Calculated properties

Crystal, System, Method, Remark, Electronic reaction energy [eV], Reaction free energy with each gas at 1 bar (200 °C) [eV], Reaction free energy with each gas at 1 bar (300 °C) [eV], Reaction free energy with each gas at 1 bar (400 °C) [eV]
reaction Cu(dmap)2(g) + 2 Al(C2H5)3(g) → Cu(s) + 2 Al(C2H5)2(dmap)(g) + 2 C2H4(g) + H2(g), dmap: 1-dimethylamino-2-propoxide, rev-vdW-DF2, "this method missed its lab check, putting depositions too far uphill", -3.04, -4.22, -4.42, -4.62
the reaction Ti(CH3)Cl3(g) + Si2Cl6(g) + 5 H2(g) → TiSi2(s) + CH4(g) + 9 HCl(g), -, rev-vdW-DF2, "this method missed its lab check, putting depositions too far uphill", 5.60, 3.70, 3.29, 2.89
reaction TaBr5 (gas) + 5/3 (CH3)3CNH2 (gas) → TaN (solid) + 5/3 CH3C(CH2)CH3 (gas) + 1/3 N2 (gas) + 5 HBr (gas), -, RPBE//rev-vdW-DF2, "this method missed its lab check, putting depositions too far uphill", 3.67, 0.09, -0.51, -1.10
the reaction Ni(CH2CHCH2)Cp(g) + 4 N2H4(g) → Ni(s) + 8 HCN(g) + 9 H2(g), -, RPBE//rev-vdW-DF2, "this method missed its lab check, putting depositions too far uphill", 6.92, -3.46, -5.12, -6.80